Computed values

| compound | space group | case | method | result |
|---|---|---|---|---|
| Fe3Ta2Zr | #123 | spins alternating (100) planes | r2SCAN | crystallographic density D_x 11.51 g cm⁻³; average nearest-neighbour interatomic distance 2.648 Å |
| Cd2STe | #160 | R3m order with 38% unlike pairs | HSE06 | crystallographic density D_x 5.286 g cm⁻³; average nearest-neighbour interatomic distance 2.636 Å; lattice parameter a 4.399 Å; lattice constant c 86.48 Å |
| Li2O8IBr | I-4m2 | - | r2SCAN | crystallographic density D_x 3.596 g cm⁻³; average nearest-neighbour interatomic distance 1.753 Å; lattice parameter a 6.065 Å; lattice constant c 8.753 Å; average Li-site bond length (first coordination sphere) 2.809 Å |
| PdLa4O8 | #65 | - | HSE06 | crystallographic density D_x 7.093 g cm⁻³; average nearest-neighbour interatomic distance 2.121 Å; lattice parameter a 5.444 Å; lattice parameter b 12.64 Å; lattice constant c 5.374 Å; mean Pd-site bond distance (CN = 6) 1.972 Å |
| Fe8Pd2CoMn | #107 | - | r2SCAN | crystallographic density D_x 8.523 g cm⁻³; average nearest-neighbour interatomic distance 2.493 Å; lattice parameter a 4.056 Å; lattice constant c 18.32 Å; mean Fe-site bond distance (CN = 12) 2.622 Å |
| CuTiZr | #65 | - | PBEsol | crystallographic density D_x 6.666 g cm⁻³; average nearest-neighbour interatomic distance 2.745 Å; lattice parameter a 4.310 Å; lattice parameter b 10.90 Å; lattice constant c 4.299 Å; mean Zr-site bond distance (CN = 12) 2.917 Å |
| CuKH3 | #139 | - | r2SCAN | crystallographic density D_x 2.955 g cm⁻³; average nearest-neighbour interatomic distance 1.791 Å; lattice parameter a 5.312 Å; lattice constant c 8.416 Å; average Cu-site bond length (first coordination sphere) 1.561 Å |
| VTaSSe3 | #156 | - | rev-vdW-DF2 | crystallographic density D_x 6.893 g cm⁻³; average nearest-neighbour interatomic distance 2.503 Å; lattice parameter a 3.377 Å; lattice constant c 12.22 Å; mean V-site bond distance (CN = 6) 2.493 Å |